DFT results

SrLaCuSe3 [Pnma] by DFT-HSE06 -> calculated E<sub>g</sub>^dir 1.87 eV, calculated band gap with SOC 1.83 eV
PtZnIn4 [P4/mmm] by DFT-r2SCAN -> number of electrons in occupied 5p states per In atom 2.1, centre of gravity of the occupied In 5p states with respect to the Fermi energy -3.51 eV
indium(III) phosphate [Pnma] by DFT-r2SCAN -> effective mass of electrons 0.42 mₑ
Sr<sub>2</sub>FeAuO<sub>6</sub> [C2/m] by r2SCAN+U -> separation of the two highest valence bands in the VBM spin channel 0.08 eV
AuScGeS<sub>3</sub> [Cmcm] by DFT-r2SCAN -> formation energy relative to the convex hull 96 meV per atom, energy of cohesion 4.34 eV/atom, ρ<sub>calc</sub> 5.45 g cm⁻³, formation energy with SOC -0.965 eV/atom
Y<sub>3</sub>GeTe<sub>2</sub> [Immm] by r2SCAN+rVV10 -> volume-specific absorption cross-section σ<sub>abs</sub>/V of a small sphere in H₂O (400–700 nm) 13 μm²/μm³, volume-specific absorption cross-section σ<sub>abs</sub>/V of a small sphere in H₂O (700–1350 nm) 9.5 μm²/μm³
NbZnAl [Imma] by DFT-r2SCAN -> reflectivity for light of wavelength 450 nm 51 %, reflectivity for light of wavelength 550 nm 52 %, reflectivity for light of wavelength 633 nm 52 %, reflectivity for light of wavelength 650 nm 52 %
TlInGa<sub>2</sub>Cl<sub>8</sub> [P-3] by r2SCAN+rVV10 -> formation energy relative to the convex hull 28 meV per atom, energy of cohesion 3.13 eV/atom, ρ<sub>calc</sub> 3.44 g cm⁻³, formation energy with SOC -1.313 eV/atom
Cs<sub>3</sub>RbCd<sub>2</sub>H<sub>8</sub> [P-3m1] by r2SCAN shifted to the HSE06 gap -> long-wavelength refractive index 1.73, ε<sub>∞</sub> 2.99, n at 589 nm 1.78, birefringence in the long-wavelength limit 0.010, Δn at 589 nm 0.011, Abbe coefficient 21
RuCu<sub>4</sub>Zn<sub>5</sub> [Pmmm] by DFT-r2SCAN -> mean Bader effective charge Q<sub>B</sub> of Ru -0.38 e, mean Bader effective charge Q<sub>B</sub> of Cu -0.15 e, mean Bader effective charge Q<sub>B</sub> of Zn 0.20 e
C<sub>10</sub>H<sub>10</sub>F<sub>2</sub>O<sub>4</sub>S<sub>2</sub> [P-1] by r2SCAN+rVV10 shifted to the HSE06 gap -> threshold energy for direct absorption of 1 per micrometer 4.98 eV, calculated offset of the absorption onset above the band gap 0.00 eV, threshold energy for direct absorption of 10 per micrometer 5.13 eV, direct absorption coefficient at 589 nm 0.00 per μm, ideal PCE at 0.5 μm absorber thickness (direct transitions only) 0.0 %
Tl<sub>2</sub>SiS<sub>3</sub> [P-1] by r2SCAN+rVV10 -> stiffness coefficient c<sub>11</sub> 33.5 GPa, stiffness coefficient c<sub>12</sub> 15.6 GPa, stiffness coefficient c<sub>13</sub> 12.6 GPa, stiffness coefficient c<sub>22</sub> 38.7 GPa, stiffness coefficient c<sub>23</sub> 14.7 GPa, stiffness coefficient c<sub>33</sub> 50.9 GPa
SrZnF<sub>6</sub> [P-1] by DFT-r2SCAN -> EFG V<sub>zz</sub> (Sr) -5.83 ×10²¹ V/m², (V<sub>xx</sub> − V<sub>yy</sub>)/V<sub>zz</sub> at the Sr site 0.70, absolute value of the nuclear quadrupole coupling constant of strontium 43.0 MHz, frequency of the uppermost Sr NQR line 6.87 MHz, EFG V<sub>zz</sub> (Zn) -5.62 ×10²¹ V/m², (V<sub>xx</sub> − V<sub>yy</sub>)/V<sub>zz</sub> at the Zn site 0.44
RbNaI<sub>2</sub> [R-3m] by r2SCAN+rVV10 -> average Bader volume of Rb 29.8 Å^3, average Bader volume of Na 10.7 Å^3, average Bader volume of I 59.6 Å^3
SrCoRuO<sub>5</sub> [C2/c] by r2SCAN+U (remark: elastically unstable) -> stiffness coefficient c<sub>44</sub> -2.3 GPa, stiffness coefficient c<sub>55</sub> 74.4 GPa, stiffness coefficient c<sub>66</sub> 21.5 GPa, stiffness coefficient c<sub>15</sub> 54.4 GPa, stiffness coefficient c<sub>25</sub> 12.5 GPa, stiffness coefficient c<sub>35</sub> -8.5 GPa
Sr2Cu(AsO4)2 [C2/m] by DFT-HSE06 -> calculated E<sub>g</sub>^dir 4.29 eV
Na<sub>3</sub>V<sub>5</sub>O<sub>14</sub> [P31m] by DFT-HSE06 -> calculated E<sub>g</sub> 3.6 eV
ZrZnAl<sub>2</sub> [P4/mmm] by DFT-r2SCAN (remark: metallic, and in good metals electrons carry most of the heat) -> Wiedemann–Franz estimate of κ<sub>e</sub> at room temperature 110 W/m-K, ratio of bulk to shear moduli (K/G) 1.30, longitudinal wave speed c<sub>L</sub> 6.58 km/s, shear wave velocity 4.05 km/s, average elastic wave velocity v<sub>m</sub> 4.47 km/s, Debye temperature 521 K, amorphous limit of the lattice thermal conductivity 1.3 W/m-K
LiCuP<sub>4</sub>O<sub>12</sub> [Cc] by DFT-r2SCAN -> absolute value of the nuclear quadrupole coupling constant of copper 133 MHz, frequency of the uppermost Cu NQR line 66.3 MHz
PtCu<sub>15</sub>Au<sub>4</sub> [P4/mmm] by DFT-r2SCAN -> number of electrons in occupied 5d states per Pt atom 9.3, centre of gravity of the occupied Pt 5d states with respect to the Fermi energy -3.36 eV, number of electrons in occupied 3d states per Cu atom 9.8, centre of gravity of the occupied Cu 3d states with respect to the Fermi energy -2.73 eV, number of electrons in occupied 5d states per Au atom 9.7, centre of gravity of the occupied Au 5d states with respect to the Fermi energy -5.29 eV
sodium iron trifluoride [Cmcm] by r2SCAN+U -> mean Bader effective charge Q<sub>B</sub> of Na 0.91 e, mean Bader effective charge Q<sub>B</sub> of Fe 1.58 e, mean Bader effective charge Q<sub>B</sub> of F -0.83 e
Hf<sub>6</sub>CuBi<sub>2</sub> [P-62m] by DFT-r2SCAN -> average Bader volume of Hf 18.7 Å^3, average Bader volume of Cu 19.9 Å^3, average Bader volume of Bi 31.1 Å^3
Y<sub>6</sub>Ge<sub>2</sub>BiSe<sub>3</sub> [C2/m] by r2SCAN+rVV10 -> mean Bader effective charge Q<sub>B</sub> of Y 1.74 e, mean Bader effective charge Q<sub>B</sub> of Ge -2.12 e, mean Bader effective charge Q<sub>B</sub> of Bi -1.69 e, mean Bader effective charge Q<sub>B</sub> of Se -1.51 e
CaMg2NpO6 [R3] by DFT-r2SCAN -> magnetic moment on the neptunium atom 1.03 μ_B